Computed values

Compound	Space group	Theory	Modulus of rigidity (G) [GPa]	Young's modulus E [GPa]
CoPd3Si8	Pm-3m	DFT (PBEsol)	26	74